First-principles data

According to PET-MAD-S 1.6 (machine-learned potential), D022 Al<sub>3</sub>Ti [I4/mmm, no. 139] (remark: without LO-TO splitting) has a highest zone-center phonon of 345 cm⁻¹.
At the PBE level, Mo<sub>2</sub>WNb [P2/m, no. 10] shows a volume of 16 Å³ per atom.
At the PBEsol level, HgCoPb<sub>2</sub>O<sub>4</sub> [P4/mmm, no. 123] shows a volume of 16 Å³ per atom.
According to r²SCAN, Ni<sub>2</sub>RuSi<sub>6</sub> [P-3m1, no. 164] has a density of 5.261 g/cm³, a mean distance to the nearest neighbour of 2.345 Å, a lattice constant a of 3.842 Å, a lattice constant c of 9.556 Å and a mean distance from the Ni site to its 8 nearest neighbours of 2.345 Å.
At the LDA level, Ge<sub>2</sub>Bi<sub>2</sub>S<sub>2</sub>Te<sub>3</sub> [Cm, no. 8] shows a hole mass (harmonic mean over directions) of 0.528 m_e.
According to revPBE, NiPt<sub>3</sub>Ge<sub>2</sub>Si<sub>2</sub> [Pm, no. 6] (+1.2% uniaxial strain along [001]) has a calculated band gap of 0.0 eV.
According to PBE, TiBaO<sub>3</sub> [Amm2, no. 38] (+3% uniaxial strain along [010]) has a longest distance from Ba to its first shell of neighbours of 3.155 Å and a mean transverse strain of -0.155 %.
According to PET-OMat-S+D3(BJ) (machine-learned potential), AlGa<sub>2</sub>N<sub>3</sub> [P3m1, no. 156] (P3m1 order with 17% unlike pairs) has a formation energy of -0.9 eV per atom.
According to LDA, Sn<sub>3</sub>Zr<sub>3</sub>N<sub>8</sub> [R3, no. 146] (remark: doubtful) has a hole mass (harmonic mean over directions) of 2.908 m_e.
According to vdW-DF, NbVLi<sub>2</sub>O<sub>6</sub> [Fm-3m, no. 225] (remark: doubtful: it includes the strain energy of another functional's geometry) has a formation energy of -2.5 eV per atom.
According to r²SCAN, TiZr<sub>2</sub>N<sub>2</sub>O [I4/mmm, no. 139] has a density of states within about 0.2 eV of the Fermi level of 0.486 states/eV per atom.
According to PBE, Zn2SSe [P3m1] has a volume of 22 Å³ per atom.
According to PBEsol, AlGaSc<sub>2</sub>O<sub>6</sub> [Cm, no. 8] (-1.5% uniaxial strain along [100]) has a lattice constant a of 11.52 Å, a lattice constant b of 3.114 Å, a lattice constant c of 5.847 Å, a density of 4.489 g/cm³, a mean distance to the nearest neighbour of 1.910 Å and a shortest distance from O to its first shell of neighbours of 1.784 Å.
At the HSE06@PBE level, GaLiS<sub>2</sub> [R3m, no. 160] shows a calculated band gap of 1.7 eV. Experiment gives GaLiS2 (Pna21) a band gap of 4.15 eV.
At the LDA level, NiFe<sub>2</sub>Co<sub>2</sub> [I4mm, no. 107] shows a density of states at the Fermi level of 0.868 states/eV per atom, a spin polarisation near the Fermi level of -38.29 % and a largest spin moment on one atom of 2.351 μB.
At the RPBE level, PtZrSi<sub>4</sub> [Amm2, no. 38] shows a density of states within about 0.2 eV of the Fermi level of 0.468 states/eV per atom.
According to LDA, Ru<sub>5</sub>GeSi<sub>4</sub> [R-3m, no. 166] has a density of states within about 0.2 eV of the Fermi level of 0.149 states/eV per atom.
At the PBE level, Zr<sub>2</sub>CN [C2/m, no. 12] (+1.2% biaxial strain in the (001) plane) shows a lattice constant a of 11.05 Å, a lattice constant b of 3.333 Å, a lattice constant c of 5.667 Å, a density of 6.740 g/cm³, a mean distance to the nearest neighbour of 2.321 Å and a shortest distance from Zr to its first shell of neighbours of 2.321 Å.
According to PBEsol, Zr<sub>3</sub>La<sub>4</sub>O<sub>12</sub> [R-3, no. 148] has a lattice constant a of 5.805 Å, a lattice constant c of 26.39 Å, a density of 6.606 g/cm³, a mean distance to the nearest neighbour of 2.139 Å, a shortest distance from La to its first shell of neighbours of 2.398 Å and a longest distance from La to its first shell of neighbours of 2.530 Å.
At the MEAM (force field) level, NiCu3 [R-3m] shows a volume of 12 Å³ per atom.
At the LDA level, MgSnO2 [P4/nmm] shows an electron effective mass of 0.58 electron masses.
At the PBEsol level, CuLiS [F-43m, no. 216] shows an electron effective mass of 0.20 electron masses.
At the HSE06 level, a sheet of GeSe shows an electron affinity of 3.2 eV.
At the PBEsol level, SnGe<sub>11</sub> [P3m1, no. 156] shows a bulk modulus of 64 GPa.